* low-density a-InGaZnO4 (ρ = 4.75 g/cm³), Zn atom (bonded to 3 O; 3.79 Å from the defect) at an O vacancy holding one H (charge -1; as H on metal; the missing O was bonded to 1 In, 1 Ga and 1 Zn; nearest metals In at 1.7 Å, Zn at 1.8 Å, Ga at 2.3 Å, In at 3.7 Å and In at 4.2 Å): r2SCAN (remark: not checked against measurements; a learned potential made the glass; metals trap two of the electrons, and in HSE06 such forms are almost never as stable as charge +1; without the cell's charged background, about 0.2 eV higher per unit of positive charge; with the core hole its sign may differ) initial-state Zn 1s core-level shift (CLS) from the mean Zn binding energy in the defect-free film 0.86 eV, Zn 1s binding energy shift without final-state effects, relative to the same atom in the absence of the defect 0.05 eV